L21 Co2MnSb (double counting: fixed, kelvin: 600) was studied in PBEsol+DMFT at 600 K with a fixed double counting, where its share of the density of states projected onto magnetic ions at the poorer gap edge in dynamical mean-field theory (0 if there is no gap or a wide band sets it) equals 0.0 %.